Simulation summary

LiMnN in No. 129
functional: DFT (r2SCAN)
calculated density: 4.13 g cm⁻³
cohesive energy E_c: 3.74 eV atom⁻¹

BaMg2Sn in No. 129
functional: DFT (r2SCAN)
calculated density: 4.01 g cm⁻³
energy above the lowest-energy combination of other phases: 47 meV/atom
cohesive energy E_c: 2.66 eV atom⁻¹
N(E_F): 0.27 per eV per atom

NaCa3MgAlIr2O12 in No. 88
functional: DFT (r2SCAN)
calculated density: 5.82 g cm⁻³
energy above the lowest-energy combination of other phases: 23 meV/atom
cohesive energy E_c: 5.25 eV atom⁻¹
N(E_F): 0.00 per eV per atom

Ta2MnB4 in No. 71
functional: DFT (r2SCAN)
calculated density: 10.92 g cm⁻³
energy above the lowest-energy combination of other phases: 130 meV/atom
cohesive energy E_c: 6.82 eV atom⁻¹
N(E_F): 0.23 per eV per atom

IrTaO5 in No. 51
functional: r2SCAN+rVV10
calculated density: 9.24 g cm⁻³
cohesive energy E_c: 6.26 eV atom⁻¹
N(E_F): 0.21 per eV per atom

SrLa2ZnO5 in No. 62
functional: DFT (r2SCAN)
calculated density: 6.30 g cm⁻³
energy above the lowest-energy combination of other phases: 131 meV/atom
cohesive energy E_c: 5.76 eV atom⁻¹

MnRh2S4 in No. 227
functional: r2SCAN+rVV10
calculated density: 5.21 g cm⁻³
cohesive energy E_c: 4.69 eV atom⁻¹

Ga2MoSe6 in No. 1
functional: r2SCAN+rVV10
calculated density: 5.32 g cm⁻³
energy above the lowest-energy combination of other phases: 42 meV/atom
cohesive energy E_c: 3.74 eV atom⁻¹
N(E_F): 0.09 per eV per atom

La2Fe4Ge3Si in No. 38
functional: DFT (r2SCAN)
calculated density: 6.85 g cm⁻³
energy above the lowest-energy combination of other phases: 74 meV/atom
cohesive energy E_c: 4.74 eV atom⁻¹
N(E_F): 0.52 per eV per atom

NbNiSi in No. 189
functional: DFT (r2SCAN)
calculated density: 7.39 g cm⁻³
cohesive energy E_c: 5.92 eV atom⁻¹
N(E_F): 0.799 per eV per atom

scheelite ScVO4
functional: DFT (r2SCAN)
calculated density: 4.25 g cm⁻³
energy above the lowest-energy combination of other phases: 24 meV/atom
cohesive energy E_c: 6.46 eV atom⁻¹
experimental value: ScVO4 (I41/amd): density 3600 kg/m³

Be4As2Te in P42/nmc
functional: DFT (r2SCAN)
calculated density: 4.38 g cm⁻³
energy above the lowest-energy combination of other phases: 31 meV/atom
cohesive energy E_c: 3.55 eV atom⁻¹